First-principles data

At the RPBE//rev-vdW-DF2 level, the reaction MoO2Br2(g) + 2/9 (CH3)3CNH2(g) → Mo(s) + 8/9 CO2(g) + 1/9 N2(g) + 2 HBr(g) + 2/9 H2O(g) (remark: this method missed its lab check, putting depositions too far uphill) shows a reaction energy (electronic) of 2.11 eV, a reaction free energy at 200 °C with each gas at 1 bar of 0.68 eV, a reaction free energy at 300 °C with each gas at 1 bar of 0.43 eV and a reaction free energy at 400 °C with each gas at 1 bar of 0.18 eV.

According to r²SCAN+rVV10//rev-vdW-DF2, the reaction Sc(MeCp)3(g) + 3 Al(CH3)3(g) → Al3Sc(s) + 9/2 cyclo[C(CH2)CHCHCHCH](g) + 21/2 H2(g) (remark: this method missed its lab check, putting depositions too far uphill) has a reaction energy (electronic) of 12.82 eV, a reaction free energy at 200 °C with each gas at 1 bar of 5.38 eV, a reaction free energy at 300 °C with each gas at 1 bar of 4.22 eV and a reaction free energy at 400 °C with each gas at 1 bar of 3.04 eV.

According to rev-vdW-DF2, the reaction Ir(MeCp)(chd)(g) + 9/4 CH3OH(g) → Ir(s) + 6 C2H4(g) + 9/4 CO(g) (chd: 1,3-cyclohexadiene) (remark: this method missed its lab check, putting depositions too far uphill) has a reaction energy (electronic) of 4.10 eV, a reaction free energy at 200 °C with each gas at 1 bar of -0.40 eV, a reaction free energy at 300 °C with each gas at 1 bar of -1.23 eV and a reaction free energy at 400 °C with each gas at 1 bar of -2.05 eV.

At the RPBE//rev-vdW-DF2 level, the reaction Ru(PhEt)(chd)(g) + 8 NH3(g) → Ru(s) + C6H6(g) + 8 HCN(g) + 14 H2(g) (PhEt: ethylbenzene, chd: 1,3-cyclohexadiene) (remark: this method missed its lab check, putting depositions too far uphill) shows a reaction energy (electronic) of 15.73 eV, a reaction free energy at 200 °C with each gas at 1 bar of 3.42 eV, a reaction free energy at 300 °C with each gas at 1 bar of 1.53 eV and a reaction free energy at 400 °C with each gas at 1 bar of -0.39 eV.

According to r²SCAN+rVV10//rev-vdW-DF2, the reaction Rh(MeCp)(chd)(g) → Rh(s) + chd(g) + cyclo[C(CH2)CHCHCHCH](g) + 1/2 H2(g) (chd: 1,3-cyclohexadiene) (remark: this method missed its lab check, putting depositions too far uphill) has a reaction energy (electronic) of 1.55 eV, a reaction free energy at 200 °C with each gas at 1 bar of 0.23 eV, a reaction free energy at 300 °C with each gas at 1 bar of -0.01 eV and a reaction free energy at 400 °C with each gas at 1 bar of -0.24 eV.

At the RPBE//rev-vdW-DF2 level, the reaction Co(Me-amd)2(g) + 2 SiH3CH3(g) → CoSi2(s) + 2 CH3NC(CH3)NCH2(g) + C2H4(g) + 5 H2(g) (Me-amd: N,N'-dimethylacetamidinate) (remark: this method missed its lab check, putting depositions too far uphill) shows a reaction energy (electronic) of 1.85 eV, a reaction free energy at 200 °C with each gas at 1 bar of -1.48 eV, a reaction free energy at 300 °C with each gas at 1 bar of -2.04 eV and a reaction free energy at 400 °C with each gas at 1 bar of -2.62 eV.

According to optB88-vdW//rev-vdW-DF2, the reaction NiCp(NO)(g) + 4 SiH3Cl(g) → NiSi2(s) + 2 SiCl2(g) + 2 C2H2(g) + CO(g) + 5 H2(g) + NH3(g) (remark: this method missed its lab check, putting depositions too far uphill) has a reaction energy (electronic) of 3.89 eV, a reaction free energy at 200 °C with each gas at 1 bar of -0.32 eV, a reaction free energy at 300 °C with each gas at 1 bar of -1.13 eV and a reaction free energy at 400 °C with each gas at 1 bar of -1.95 eV.

According to r²SCAN+rVV10//rev-vdW-DF2, the reaction 20 CoSi2(s) + Co(iPr-dad)2(g) → Si3N4(s) + 21 CoSi(s) + 16 SiC(s) + 16 H2(g) (iPr-dad: 1,4-diisopropyl-1,4-diazabutadiene) (remark: this method missed its lab check, putting depositions too far uphill) has a reaction energy (electronic) of -10.96 eV, a reaction free energy at 200 °C with each gas at 1 bar of -21.47 eV, a reaction free energy at 300 °C with each gas at 1 bar of -22.94 eV and a reaction free energy at 400 °C with each gas at 1 bar of -24.41 eV.

At the rev-vdW-DF2 level, the reaction W(CO)6(g) + 2 SiH4(g) → WSi2(s) + 6 CO(g) + 4 H2(g) (remark: this method missed its lab check, putting depositions too far uphill) shows a reaction energy (electronic) of 3.61 eV, a reaction free energy at 200 °C with each gas at 1 bar of -1.15 eV, a reaction free energy at 300 °C with each gas at 1 bar of -2.05 eV and a reaction free energy at 400 °C with each gas at 1 bar of -2.95 eV.

According to r²SCAN+rVV10//rev-vdW-DF2, the reaction 1/2 [Ta(CH3O)5]2(g) + 5 Al(C2H5)3(g) → Ta(s) + 5 Al(C2H5)2(CH3O)(g) + 5/2 C2H4(g) + 5/2 C2H6(g) (remark: this method missed its lab check, putting depositions too far uphill) has a reaction energy (electronic) of 1.07 eV, a reaction free energy at 200 °C with each gas at 1 bar of -2.31 eV, a reaction free energy at 300 °C with each gas at 1 bar of -2.99 eV and a reaction free energy at 400 °C with each gas at 1 bar of -3.65 eV.

At the r²SCAN+rVV10//rev-vdW-DF2 level, the reaction MoI4(g) + 6 SiH2I2(g) → MoSi2(s) + 4 SiI4(g) + 6 H2(g) (remark: this method missed its lab check, putting depositions too far uphill) shows a reaction energy (electronic) of -3.09 eV, a reaction free energy at 200 °C with each gas at 1 bar of -3.96 eV, a reaction free energy at 300 °C with each gas at 1 bar of -4.11 eV and a reaction free energy at 400 °C with each gas at 1 bar of -4.27 eV.

At the RPBE//rev-vdW-DF2 level, the reaction RhH(PF3)4(g) + 2 Al(CH3)2Cl(g) → RhAl(s) + Al(CH3)Cl2(g) + 4 PF3(g) + 2 CH3(g) + CH4(g) (remark: this method missed its lab check, putting depositions too far uphill) shows a reaction energy (electronic) of 2.24 eV, a reaction free energy at 200 °C with each gas at 1 bar of -1.42 eV, a reaction free energy at 300 °C with each gas at 1 bar of -2.10 eV and a reaction free energy at 400 °C with each gas at 1 bar of -2.77 eV.

At the optB88-vdW//rev-vdW-DF2 level, the reaction 2 Ni(CH2CHCH2)2(g) + 4 SiHCl3(g) → Ni2Si(s) + 3 SiCl4(g) + 4 CH3CHCH2(g) (remark: this method missed its lab check, putting depositions too far uphill) shows a reaction energy (electronic) of -4.70 eV, a reaction free energy at 200 °C with each gas at 1 bar of -5.14 eV, a reaction free energy at 300 °C with each gas at 1 bar of -5.30 eV and a reaction free energy at 400 °C with each gas at 1 bar of -5.44 eV.

According to rev-vdW-DF2, the reaction 2 RuAl(s) + Al(CH3)3(g) → Ru2Al3(s) + 3/4 C(s) + 9/4 CH4(g) (remark: this method missed its lab check, putting depositions too far uphill) has a reaction energy (electronic) of -2.11 eV, a reaction free energy at 200 °C with each gas at 1 bar of -2.40 eV, a reaction free energy at 300 °C with each gas at 1 bar of -2.47 eV and a reaction free energy at 400 °C with each gas at 1 bar of -2.52 eV.

According to RPBE//rev-vdW-DF2, the reaction Ni(iPr-dad)2(g) + SiHCl3(g) + H2(g) → NiSi(s) + 2 CH3C(CH2)NH2(g) + 2 CH2CNH(g) + 3 C2H4(g) + 3 HCl(g) (iPr-dad: 1,4-diisopropyl-1,4-diazabutadiene) (remark: this method missed its lab check, putting depositions too far uphill) has a reaction energy (electronic) of 5.13 eV, a reaction free energy at 200 °C with each gas at 1 bar of -1.29 eV, a reaction free energy at 300 °C with each gas at 1 bar of -2.51 eV and a reaction free energy at 400 °C with each gas at 1 bar of -3.72 eV.